Calculated properties

crystal & space group & case & functional & remark & result \\
\hline
HfF4(100) with one added HfF4 unit & - & reaction Hf* + 4 F* + 4 SiBr4(g) → HfBr4(g) + 4 SiFBr3(g) at the added Hf atom (originally bonded to 6 F), surface area of 1.52 nm² per cell & rev-vdW-DF2//r2SCAN+rVV10 & r2SCAN+rVV10 missed its lab check on which materials etch & energy change of the overall reaction per etched atom 0.34 eV \\
silver-doped HfO2, antipolar orthorhombic phase (Pbca), 6.25% of cation sites doped, 4.69% of oxygen sites vacant as compensation & - & cell and ions relaxed to zero stress, single Hf30Ag2O61 SQS cell & LDA & not checked against measurements & relative energy (polar Pca2_1 phase = 0) -12.3 meV per formula unit \\
Ta-for-Pd substitution in amorphous Pd80Si20 & - & arithmetic mean over sites & r²SCAN & not checked against measurements; a learned potential made the glass; some hops differ from the host atom's; sites were chosen for an easy hop of the host's atom & energy gained on bringing a Pd vacancy from far away to a neighbouring site -0.17 eV \\
TiO2 (anatase, 16 f.u.) with In on 1 of the Ti sites and 1 Li in interstitial positions & - & configuration: lowest-energy found, stress: none, space group: Pm & DD-PBE0 on r2SCAN+rVV10 geometries & not checked against measurements; functionals give different space groups & calculated E_gap 3.46 eV \\
amorphous In-Ga-Zn oxide (In:Ga:Zn = 5:1:6) & - & In atom (with a share of the trapped electrons; neighbours O at 2.11, 2.12 and 2.23 Å; H at 1.80 Å; nearest metal In at 2.99 Å; 1.53 Å from the defect) at an O vacancy holding one H (charge -1; as H on metal; the missing O was bonded to 4 In; nearest metals In at 1.5 Å, In at 2.1 Å, In at 2.2 Å, In at 2.5 Å and Zn at 3.7 Å) & HSE06 on r2SCAN geometries & such values missed their lab check, which had only other elements; a learned potential made the glass; it may ionize in a larger cell; metals trap two of the electrons, and in HSE06 such forms are almost never as stable as charge +1 & ¹¹⁵In nuclear quadrupole coupling constant (C_Q) -147 MHz; quadrupolar asymmetry parameter η_Q 0.82 \\
amorphous InGaZnO4 with 6.9 OH per nm² & - & surface Ga atom (bonded to 3 O, and to N of the adsorbate; 1.1 Å below the adsorbate-free surface's top heavy atom) beside intact adsorbed SiH2(NEt2)2, coverage 0.43 per nm² & r2SCAN on r2SCAN+rVV10 geometries & one small patch, and a learned potential made the glass; the surface is metastable, as it has a lower form; at best metastable, as a reacted form is lower; a bond of the surface opens & Bader effective charge of gallium in the ground state 1.84 e; Q_Bader of Ga (final state, incl. core-hole charge) 2.21 e \\
reaction Ru(EtCp)2* + O* → Ru(cyclo[C(CH2CH3)CCHCHCH])(EtCp)* + OH* on Ru(10-15) precovered with 5.9 O per nm² & - & in-plane cell area 1.69 nm² & harmonic transition-state theory on RPBE//rev-vdW-DF2 & the layer rearranges into a higher form than its reference, and a lower one may exist; an adsorbate's ring lies on the surface, and has nearly left its metal; an adsorbed state may be short-lived; the search may have missed a lower arrangement of the layer; may be too fast, as any rise to the separated fragments isn't counted & log10 k_fwd (s⁻¹ per site, unit coverages) at 200 °C -10.0; log10 k_fwd (s⁻¹ per site, unit coverages) at 300 °C -6.1; log10 k_fwd (s⁻¹ per site, unit coverages) at 400 °C -3.3 \\
cobalt disilicide (CoSi2) & #225 & vacancy-mediated iron diffusion, occupying the Co lattice site, associated with a missing Co atom & PBEsol on r2SCAN geometries & not checked against measurements & E_b(solute–vacancy), with E_b > 0 for attraction 0.08 eV \\
intermediate minimum on the reaction profile for Sn–O scission by the F⁻ anion in the water-solvated SnO2 model cluster Sn(OH)3-OSn(OH)3 & - & 3 further explicit waters, etchant at 1 mol/L, a path on which the metal first binds the new group; at this point: with the bond whole and a new group other than water on the metal & ωB97M-V/SMD//B3LYP-D4 & - & Wiberg index of the scissile Sn–O bond to the leaving group 0.42; IAO partial charge of the leaving oxygen atom -0.86 e \\
hafnium silicate (HfSiO4) & #141 & copper substituting for hafnium (Cu_Hf), charge 0, spin 3/2, about Cs symmetry, nucleus: O with 1 Si at 1.62 Å, 1 Cu at 2.18 Å and 1 Hf at 2.21 Å, 2.18 Å from the atom with the most spin, mean of 2 alike & HSE & a lower, rearranged state exists; the ground state is unsure & ¹⁷O principal hyperfine coupling constant (smallest in magnitude) -12.6 MHz; ¹⁷O HFC principal value A_ii (second largest in magnitude) -13.6 MHz; largest-magnitude principal value of the ¹⁷O hyperfine tensor -24.2 MHz; core correction A_1c to the ¹⁷O Fermi-contact hyperfine coupling 3.12 MHz \\
Ga2O3 in the amorphous phase & - & Ga atom (bonded to 4 O; 3.15 Å from the defect) at an O vacancy (charge +2; the missing O was bonded to 2 Ga; nearest metals Ga at 2.5 Å, Ga at 2.9 Å, Ga at 3.2 Å, Ga at 3.4 Å and Ga at 3.6 Å) & LAK on r2SCAN geometries & such values missed their lab check; a learned potential made the glass; includes a lasting rearrangement of the glass & ⁷¹Ga quadrupole coupling constant (C_Q) 24.9 MHz \\
the reaction acac* → CH3C(O)CHC(CH2)O* + H* on Al/Cu-terminated η2-CuAl(001) (axes b < c < a) & - & acac: acetylacetonate & RPBE//rev-vdW-DF2 & - & reaction barrier measured from the adsorbed reactant 1.14 eV \\